Task: estimate the r2SCAN meta-GGA result for EuHg2In in Fm-3m.
Answer: volume-normalised absorption cross-section of a small spherical particle in water over 400–700 nm 22 μm²/μm³ and volume-normalised absorption cross-section of a small spherical particle in water over 700–1350 nm 2.7 μm²/μm³